Calculated properties

[r2SCAN] NiAuIn4 (space group P4/mmm): mean density of states in a window of roughly ±0.4 eV centred on EF = 0.375 states/eV per atom
[PBEsol] RhNi2Te6 (space group P-31m), (10-10) surface, 17.5 Å film: mean density of states in a window of roughly ±0.2 eV centred on EF = 0.525 states/eV per atom